First-principles data

monoclinic ordered Sn₀.₅Ge₀.₅Te [Cm]
functional: B3LYP
calculated E_g: 1.3 eV